Formula; Space group; Functional; Result
Ga2Mn2Mg; P4/mbm, tetragonal; r²SCAN; "net magnetization 0.99 T; spin polarisation P(EF) -8 %"
Mo5Si3 (pentamolybdenum trisilicide); P63/mcm, hexagonal; r²SCAN; g(EF) 0.83 per eV per atom
Sr2PbHfO6; P21/c; r²SCAN; heat of formation -2.79 eV/atom
LaNCl3; P-1, triclinic; r²SCAN + spin-orbit coupling; "magnitude of the valence-band spin splitting 0.00 meV; valence-band linear Rashba/Dresselhaus spin-splitting coefficient 0.00 eV Å; spin splitting of the conduction band 0.00 meV; spin-splitting parameter α of the conduction band 0.00 eV Å"